crystal & space group & case & functional & result \\
\hline
IrPdO4 & Cmmm & +2.25% biaxial strain in the (001) plane, other dimensions held & MS2 & magnetic moment 0.21 μB per atom \\
YAsTe & #129 & - & rev-vdW-DF2 & DOS near E$_{F}$ (about ±0.2 eV) 0.352 states/eV per atom \\